DFT results

At the r2SCAN+rVV10 level, KAgYBr6 (C2) shows a highest spin moment in any atom-centred sphere of 0.32 Bohr magnetons.
At the r2SCAN+U level, CuCoF5 (C2/c) shows a highest spin moment in any atom-centred sphere of 3.11 Bohr magnetons, an avg. spin splitting (VBM − 1 eV to VBM) of 0.018 eV, an average spin splitting in the lowest 1 eV of unoccupied states of 0.012 eV and a relative energy of the lowest-lying non-altermagnetic spin structure (lowest altermagnet taken as zero) of 8.0 meV per magnetic atom.
According to r²SCAN, CrFeRuSi (F-43m) has a highest spin moment in any atom-centred sphere of 2.06 Bohr magnetons.
According to r²SCAN, YCo3Ga2 (P6/mmm) has a highest spin moment in any atom-centred sphere of 1.87 Bohr magnetons.